Calculated properties

Task: estimate the PBE0-D3(BJ) on a saddle from the learned potential OrbMol-v2 result for CoCl2 + CH4 → CoH(CH3)Cl2 (gas phase, oxidative addition) (remark: not checked against measurements; DFT didn't confirm this saddle).
Answer: transition-state electronic energy relative to the separated reactants (quartet path) 299.5 kJ/mol